First-principles data

Ta (Im-3m) by RPBE on rescaled r2SCAN geometries (remark: not checked against measurements) => bulk Sharvin conductance per unit area in the [1-1-1] direction at 300 K 1.69 ×10¹⁵ S/m²
AlNi (Pm-3m) by PBEsol on rescaled r2SCAN geometries (remark: not checked against measurements) => bulk Sharvin conductance per unit area in the [1-21] direction at 300 K 1.05 ×10¹⁵ S/m²
AlIr (Pm-3m) by PBEsol + non-self-consistent spin-orbit coupling on rescaled r2SCAN geometries (remark: not checked against measurements) => bulk Sharvin conductance per unit area in the [001] direction at 300 K 0.326 ×10¹⁵ S/m²
Pt (Fm-3m) by RPBE on rescaled PBEsol geometries (remark: not checked against measurements) => bulk Sharvin conductance per unit area in the [10-1] direction at 300 K 2.01 ×10¹⁵ S/m²
Mo3Si (Pm-3n) by r²SCAN (remark: not checked against measurements) => bulk Sharvin conductance per unit area in the [10-1] direction at 300 K 0.781 ×10¹⁵ S/m²
Au (Fm-3m) by RPBE on rescaled r2SCAN geometries (remark: not checked against measurements) => bulk Sharvin conductance per unit area in the [1-10] direction at 300 K 0.873 ×10¹⁵ S/m²
Os (P63/mmc) by PBEsol on rescaled r2SCAN geometries (remark: not checked against measurements) => bulk Sharvin conductance per unit area in the [10-10] direction at 300 K 1.14 ×10¹⁵ S/m²